According to r2SCAN, hexagonal Ba3SrNb2O9 (space group P63/m, #176) has a mean net atomic charge of Ba from Bader analysis of 1.60 e, a mean net atomic charge of Sr from Bader analysis of 1.62 e, a mean net atomic charge of Nb from Bader analysis of 2.78 e and a mean net atomic charge of O from Bader analysis of -1.33 e.
At the r2SCAN level, orthorhombic Sc2TiPd5 (space group Pbam, #55) shows a mean net atomic charge of Sc from Bader analysis of 1.64 e, a mean net atomic charge of Ti from Bader analysis of 1.49 e and a mean net atomic charge of Pd from Bader analysis of -0.95 e.